crystal  case  theory  remark  inter-sample standard deviation of the lowest formation energy plus the long-range migration barrier, charge state +1 [eV]
interstitial H in non-crystalline In-Si oxide of metal ratio In:Si = 14:1  electron chemical potential at the CBM, ½H2 as the reservoir  DD-PBE0  a learned potential made the glass; the activation energy is too high, to judge by measurements on In-Ga-Zn oxides  0.06
interstitial hydrogen in amorphous indium gallium zinc oxide (In:Ga:Zn = 4:1:1)  electron chemical potential at the CBM, ½H2 as the reservoir  DFT-HSE06  a learned potential made the glass; the activation energy is too high, to judge by measurements  0.13